* Ta<sub>4</sub>Mo<sub>3</sub> in I4/mmm: PBEsol atomic volume 17 Å³ per atom
* YCoAl<sub>2</sub> in Cmcm: PBEsol atomic volume 17 Å³ per atom
* Ag<sub>4</sub>SeF<sub>2</sub> in P2/m: PBEsol atomic volume 18 Å³ per atom
* Sn4Zn2Se5Te in P3m1: PET-OMat-S (machine-learned potential) atomic volume 34 Å³ per atom